Formula & Space group & Case & Theory & Remark & Result \\
\hline
HfO$_2$ & - & Hf PKA, monoclinic baddeleyite structure, axes a < b < c, β = 99°, bonded to 7 O, 192-atom cell at 0 K, kicked about 3° off the line of one of its bonds, towards that neighbour, 3° from pointing at a bonded neighbour, 112° from the c axis, on a line that passes 0.2 Å from the O atom 2.0 Å ahead, one trajectory after a recoil of 51.4 eV & r²SCAN molecular dynamics & - & excess potential energy over the defect-free crystal at t = 8.86 fs 6.92 eV; excess potential energy over the defect-free crystal at t = 13.08 fs 9.71 eV; excess potential energy over the defect-free crystal at t = 18.78 fs 17.39 eV; excess potential energy over the defect-free crystal at t = 27.5 fs 21.79 eV; excess potential energy over the defect-free crystal at t = 41.27 fs 22.28 eV; excess potential energy over the defect-free crystal at t = 62.6 fs 28.14 eV \\
ZnGaInO$_4$ & - & O PKA, layered, Ga/Zn-ordered structure, axes b < a < c, bonded to 1 Ga and 3 In, 182-atom cell at 0 K, kicked along [-0.93 1 -0.13], 51° from pointing at a bonded neighbour, on a line that passes 0.7 Å from the O atom 3.3 Å ahead, one trajectory after a recoil of 20.6 eV & DFT (r2SCAN) & not checked against measurements; may be off, as a trajectory didn't conserve energy well & trajectory maximum of E$_{pot}$ − E$_{pot}$(perfect crystal) 15.54 eV \\
Si$_2$N$_2$O & - & Si PKA, sinoite structure, axes c < b < a, bonded to 3 N and 1 O, 200-atom cell at 0 K, kicked about 3° off the line of one of its bonds, away from that neighbour, 68° from pointing at a bonded neighbour, 81° from the c axis, on a line that passes 1.6 Å from the N atom 0.7 Å ahead, one trajectory after a recoil of 42.8 eV & RPBE on r²SCAN geometries & not checked against measurements & trajectory maximum of E$_{pot}$ − E$_{pot}$(perfect crystal) 32.49 eV \\
AlSb & F-43m & recoiling Sb atom, bonded to 4 Al, 144-atom cell at 0 K, kicked about 3° off [100], 52° from pointing at a bonded neighbour, on a line that passes 2.0 Å from the Al atom 4.7 Å ahead, one trajectory after a recoil of 13.1 eV & RPBE on r²SCAN geometries & not checked against measurements & trajectory maximum of E$_{pot}$ − E$_{pot}$(perfect crystal) 9.71 eV \\